{"formula": "O vacancy with one H inside, in amorphous InGeO (cation ratio In:Ge = 5:1)", "case": "q = -1, d(H–In) = 1.70 Å, 2.15 Å, d_min(H···O) = 2.61 Å", "xc": "r²SCAN", "remark": "a learned potential made the glass; this method's wavenumbers just missed their lab check", "highest harmonic vibrational frequency of H [cm⁻¹]": 1831, "q_Bader(H) [e]": -0.35}
{"formula": "hydrogen-occupied oxygen vacancy (one H) in a-Ga-Sn-Zn-O, metal atomic ratio Ga:Sn:Zn = 1:2:4", "case": "charge -1, H coordinated to Ga at 1.55 Å, nearest-neighbour O of H at 2.75 Å", "xc": "r²SCAN", "remark": "a learned potential made the glass; this method's wavenumbers just missed their lab check", "highest harmonic vibrational frequency of H [cm⁻¹]": 1968, "q_Bader(H) [e]": -0.41}